First-principles data

Within rev-vdW-DF2, MoSn2S6 in R-3 (-0.5% uniaxial strain parallel to [0001]) is found to have an a of 6.401 angstrom, a lattice constant c of 16.43 angstrom, a volumetric mass density of 4.492 g/cm^3, an avg. NN distance r_NN of 2.467 angstrom, a d_min(Sn–first shell) of 2.624 angstrom and a longest Sn bond length in the first coordination shell of 2.624 angstrom.